PET-MAD-S 1.6 (machine-learned potential) gives NbSbS in Immm a lowest zone-center optical phonon frequency (negative if imaginary) of -46.63 cm⁻¹.

DFT-PBEsol gives TiPdNiAu in I4̄m2, no. 119 a lowest zone-center optical phonon frequency (negative if imaginary) of 151.2 cm⁻¹, a phonon-limited in-plane resistivity ρab at 300 K of 11.83 micro-ohm cm, a phonon resistivity ρph parallel to c at T = 300 K of 9.042 micro-ohm cm, an electron-phonon coupling parameter of 0.153 and an electron mean free path λ (300 K) of 14.01 nm.

HSE06+D3(BJ) gives NbZrS2Te2 in Cm a lowest zone-center optical phonon frequency (negative if imaginary) of 90.45 cm⁻¹.

DFT-r2SCAN predicts that Ba₄As₂BrI in R3̄m, no. 166 has a lowest zone-center optical phonon frequency (negative if imaginary) of 29.49 cm⁻¹, a mean clamped-ion dielectric constant of 5.344 and a mean long-wavelength refractive index of 2.312.

rev-vdW-DF2 predicts that CdPbSSe in P6̄m2, no. 187 has a lowest zone-center optical phonon frequency (negative if imaginary) of 23.23 cm⁻¹.

PET-OMat-S (machine-learned potential) predicts that HfPt₂Si₂ in I4/mmm, no. 139 has a lowest zone-center optical phonon frequency (negative if imaginary) of 14.84 cm⁻¹.

HISS predicts that CrB-type ScSi (uniaxial strain ∥ [010]: -2%) has a lowest zone-center optical phonon frequency (negative if imaginary) of 203.8 cm⁻¹.

rVV10 gives rhombohedral S in R-3 (at 1 GPa) a lowest zone-center optical phonon frequency (negative if imaginary) of 108.7 cm⁻¹.